Computed values

Task: estimate the DFT-r2SCAN result for FeIrPtV [Pmmm].
Answer: Fe–Pt nearest-neighbor distance 2.66 angstrom and V–Ir nearest-neighbor distance 2.66 angstrom

Q: What does r2SCAN+U give for O4TiV [Pm]?
A: The V–O nearest-neighbor distance is 1.73 angstrom and the Ti–O nearest-neighbor distance is 1.90 angstrom.

Q: What does DFT-r2SCAN give for Rb2K3NpO6 [C2/m]?
A: The Np–O nearest-neighbor distance is 2.02 angstrom, the K–O nearest-neighbor distance is 2.65 angstrom and the Rb–O nearest-neighbor distance is 2.82 angstrom.

Q: What does DFT-r2SCAN give for NRe2Zr4 [Fd-3m]?
A: The Zr–N nearest-neighbor distance is 2.32 angstrom and the Zr–Re nearest-neighbor distance is 2.69 angstrom.

Q: What does DFT-r2SCAN give for ScNiIr2 [P4/mmm]?
A: The Ni–Ir nearest-neighbor distance is 2.71 angstrom and the Sc–Ir nearest-neighbor distance is 2.71 angstrom.

Q: What does DFT-r2SCAN give for GaIr2Sr2Zn [Ibam]?
A: The Ir–Ga nearest-neighbor distance is 2.51 angstrom, the Ir–Zn nearest-neighbor distance is 2.57 angstrom and the Sr–Zn nearest-neighbor distance is 3.21 angstrom.

Q: What does r2SCAN+rVV10 give for Na3NdPm2Te6 [C2/m]?
A: The Pm–Te nearest-neighbor distance is 3.15 angstrom, the Nd–Te nearest-neighbor distance is 3.17 angstrom and the Na–Te nearest-neighbor distance is 3.22 angstrom.

Q: What does DFT-r2SCAN give for MnRuTaTi [F-43m]?
A: The Ta–Mn nearest-neighbor distance is 2.65 angstrom, the Ti–Mn nearest-neighbor distance is 2.65 angstrom and the Ti–Ru nearest-neighbor distance is 2.65 angstrom.

Task: estimate the DFT-r2SCAN result for In2Ru2Y5 [Cmce].
Answer: d_NN(Ru–Ru) 2.46 angstrom, Y–Ru nearest-neighbor distance 2.90 angstrom and Y–In nearest-neighbor distance 3.20 angstrom

Q: What does DFT-r2SCAN give for Co14FeZn [Amm2]?
A: The d_NN(Co–Co) is 2.44 angstrom, the Co–Zn nearest-neighbor distance is 2.48 angstrom and the Fe–Co nearest-neighbor distance is 2.49 angstrom.

Task: estimate the r2SCAN+U result for CaCrO5P [C2/c].
Answer: P–O nearest-neighbor distance 1.54 angstrom, Cr–O nearest-neighbor distance 1.86 angstrom and Ca–O nearest-neighbor distance 2.15 angstrom

Q: What does DFT-r2SCAN give for Al3Ca2Ru [R-3m]?
A: The Ru–Al nearest-neighbor distance is 2.72 angstrom and the Ca–Al nearest-neighbor distance is 3.15 angstrom.

Q: What does DFT-r2SCAN give for CoCuFe2Pt4 [P4mm]?
A: The Co–Pt nearest-neighbor distance is 2.62 angstrom, the Fe–Pt nearest-neighbor distance is 2.65 angstrom and the Pt–Cu nearest-neighbor distance is 2.65 angstrom.

Task: estimate the r2SCAN+U+rVV10 result for Cl8Cu2SnTl [P-1].
Answer: Cu–Cl nearest-neighbor distance 2.22 angstrom, Sn–Cl nearest-neighbor distance 2.39 angstrom and Tl–Cl nearest-neighbor distance 3.16 angstrom

Task: estimate the DFT-r2SCAN result for O3RhY [Pnma].
Answer: Rh–O nearest-neighbor distance 2.04 angstrom and Y–O nearest-neighbor distance 2.22 angstrom

Q: What does r2SCAN+rVV10 give for Ba3Te7U [Imm2]?
A: The d_NN(Te–Te) is 2.75 angstrom, the U–Te nearest-neighbor distance is 3.08 angstrom and the Ba–Te nearest-neighbor distance is 3.48 angstrom.

Q: What does r2SCAN+rVV10 give for FeRb2Se2 [Ibam]?
A: The Fe–Se nearest-neighbor distance is 2.47 angstrom and the Rb–Se nearest-neighbor distance is 3.40 angstrom.

Task: estimate the r2SCAN+rVV10 result for AgCa2Sb [P4/mmm].
Answer: Ca–Ag nearest-neighbor distance 3.25 angstrom and Ca–Sb nearest-neighbor distance 3.25 angstrom

Task: estimate the r2SCAN+U+rVV10 result for CdMnI4 [C2/m].
Answer: Mn–I nearest-neighbor distance 2.93 angstrom and Cd–I nearest-neighbor distance 2.98 angstrom

Task: estimate the DFT-r2SCAN result for DyCrB4 [Pbam].
Answer: d_NN(B–B) 1.72 angstrom, Cr–B nearest-neighbor distance 2.27 angstrom and Dy–B nearest-neighbor distance 2.62 angstrom

Q: What does r2SCAN+rVV10 give for CsZnZrTe3 [P21/m]?
A: The Zn–Te nearest-neighbor distance is 2.61 angstrom, the Zr–Te nearest-neighbor distance is 2.88 angstrom and the Cs–Te nearest-neighbor distance is 3.77 angstrom.

Task: estimate the DFT-r2SCAN result for AcLiNpO5 [C2/c].
Answer: Li–O nearest-neighbor distance 1.97 angstrom, Np–O nearest-neighbor distance 2.00 angstrom and Ac–O nearest-neighbor distance 2.46 angstrom

Q: What does DFT-r2SCAN give for Cr2Ir4Rh3 [C2/m]?
A: The Cr–Ir nearest-neighbor distance is 2.65 angstrom, the d_NN(Rh–Rh) is 2.66 angstrom and the Cr–Rh nearest-neighbor distance is 2.67 angstrom.

Q: What does DFT-r2SCAN give for ordered Sc2Sn0.5Ge0.5N [P-6m2]?
A: The Sc–N nearest-neighbor distance is 2.23 angstrom, the Sc–Ge nearest-neighbor distance is 2.87 angstrom and the Sc–Sn nearest-neighbor distance is 3.07 angstrom.